Computed values

[r2SCAN+U] MnI2 [Pnnm]: largest altermagnetic band splitting = 0.13 eV, average altermagnetic spin splitting = 0.010 eV, altermagnetic (AM) stabilisation energy ΔE = min(E_non-AM) − min(EAM) = 3.2 meV per magnetic atom